{"formula": "Cu15Mg8NiO32", "sg": "C2/m", "xc": "r²SCAN+U", "V/N [Å³/atom]": 11.0}
{"formula": "Hg2WO4", "sg": "C2/c", "xc": "HSE06", "ΔE_f [eV per atom]": -1.36, "observed": "Hg2WO4 (phase not stated): formation enthalpy = -958 kJ/mol (298 K)"}
{"formula": "ZrTaNi6(0001)", "sg": "P-6m2", "xc": "the study of adsorption in HSE06 (starting from r²SCAN's structures)", "remark": "on one of two sides that nearly tie", "H adsorption energy (HSE06) [eV]": -0.85, "S adsorption energy (HSE06) [eV]": -2.484, "E_ads(H) − E_ads(S) (HSE06) [eV]": 1.63}
{"formula": "La3NbO7", "sg": "Cmcm", "case": "neutral missing La atom (v_La), lanthanum-rich environment", "xc": "r²SCAN", "formation energy E_f [eV]": 12.05}
{"formula": "PtSe(101)", "sg": "P42/mmc", "xc": "r²SCAN", "remark": "on (101), C next to Pt, O to Se", "E_a(CO2(g) dissociative adsorption, r2SCAN) [eV]": 1.643, "ΔE‡_diss(CO2*, r²SCAN) [eV]": 1.92, "r²SCAN transition state energy for dissociative chemisorption of CO2 [eV]": 1.64, "r2SCAN dissociative adsorption energy of CO2 (adjacent fragments) [eV]": 1.23}
{"formula": "Sc2OsAu", "sg": "Fm-3m", "xc": "r²SCAN+rVV10", "ΔE_f [eV per atom]": -0.62}
{"formula": "Be8Ge8As3P12N", "sg": "C2", "xc": "r²SCANh", "ΔE_f [eV per atom]": -0.30}
{"formula": "Mg2Cd2TeSe3", "sg": "C2", "xc": "the study of doping limits (r²SCAN+rVV10, against HSE06's band edges)", "n-type doping limit below the CBM [eV]": -0.28, "p-type Fermi-level pinning energy above the valence-band maximum [eV]": 0.16}